tetragonal Ba2MgAu3Sn4 [P-4m2] by r²SCAN → nearest-neighbour Au–Sn distance 2.75 Å, nearest-neighbour Mg–Sn distance 2.87 Å, nearest-neighbour Ba–Sn distance 3.63 Å
rhombohedral CaMg2Ag4Zn [R-3m] by r²SCAN → nearest-neighbour Ag–Zn distance 2.60 Å, nearest-neighbour Mg–Ag distance 2.76 Å, nearest-neighbour Ca–Ag distance 3.16 Å
ABW-type caesium zinc phosphate [P21/c] by r²SCAN → nearest-neighbour P–O distance 1.52 Å, nearest-neighbour Zn–O distance 1.92 Å, nearest-neighbour Cs–O distance 3.03 Å
rhombohedral CrTiN2 [R-3m] by r²SCAN → nearest-neighbour Cr–N distance 2.08 Å, nearest-neighbour Ti–N distance 2.11 Å
monoclinic Ag2GeO2F2 [C2/m] by r²SCAN → nearest-neighbour Ge–F distance 1.88 Å, nearest-neighbour Ge–O distance 1.88 Å, nearest-neighbour Ag–F distance 2.29 Å
orthorhombic Nb12In3Si [Pmmm] by r²SCAN → NN Nb–Nb separation 2.50 Å, nearest-neighbour Nb–Si distance 2.81 Å, nearest-neighbour Nb–In distance 2.94 Å
monoclinic C12H13FO4 [P21] by r²SCAN+rVV10 → nearest-neighbour H–O distance 0.98 Å, nearest-neighbour C–H distance 1.08 Å, nearest-neighbour C–O distance 1.22 Å, nearest-neighbour C–F distance 1.35 Å, NN C–C separation 1.38 Å
monoclinic CuZn2Ga8 [C2/m] by r²SCAN → nearest-neighbour Cu–Ga distance 2.50 Å, NN Zn–Zn separation 2.53 Å, nearest-neighbour Zn–Ga distance 2.57 Å
Fr2Cu2F7 [C2/m] by r²SCAN → nearest-neighbour Cu–F distance 1.79 Å, nearest-neighbour Fr–F distance 3.11 Å
rhombohedral YCuGa2 [R-3m] by r²SCAN → nearest-neighbour Cu–Ga distance 2.47 Å, nearest-neighbour Y–Ga distance 3.00 Å
UZrS3 [Pnma] by r²SCAN → nearest-neighbour Zr–S distance 2.62 Å, nearest-neighbour U–S distance 2.76 Å
K4As2O5 [Cm] by r²SCAN → nearest-neighbour As–O distance 1.73 Å, nearest-neighbour K–O distance 2.59 Å
tetragonal Ti4Co5Cu [P4/mmm] by r²SCAN → nearest-neighbour Co–Cu distance 2.50 Å, nearest-neighbour Ti–Co distance 2.51 Å
rhombohedral Fr2NbTe3O12 [R-3m] by r²SCAN → nearest-neighbour Te–O distance 1.93 Å, nearest-neighbour Nb–O distance 1.99 Å, nearest-neighbour Fr–O distance 3.20 Å
tetragonal NiPdAl2 [P4/mmm] by r²SCAN → nearest-neighbour Ni–Al distance 2.57 Å, nearest-neighbour Pd–Al distance 2.57 Å
monoclinic PdAuTeO6 [C2/c] by r²SCAN → nearest-neighbour Te–O distance 1.91 Å, nearest-neighbour Pd–O distance 1.98 Å, nearest-neighbour Au–O distance 2.14 Å